Computed values

rev-vdW-DF2 run on elementary step IrCl3* → IrCl2* + Cl* on Si-covered Ir(111) with 7.8 preadsorbed Si atoms per nm², surface cell area 1.03 nm² (remark: the surface itself rearranges) finished: stretched Ir-Cl bond length in the TS geometry (bond breaking) = 2.89 Å, imaginary frequency of the transition state (magnitude, rigid slab) = 102 cm⁻¹, Bader charge on the adsorbate in the transition state (net) = -2.07 e, zero-point energy contribution to the forward activation barrier = -0.01 eV